Calculations on Pb3TeSe8 (R-3m) with r²SCAN+rVV10 yield a V/N of 27 Å³ per atom.

Calculations on Al2CuV (P4/mmm) with r²SCAN+SOC yield an E_f of -0.3 eV/atom.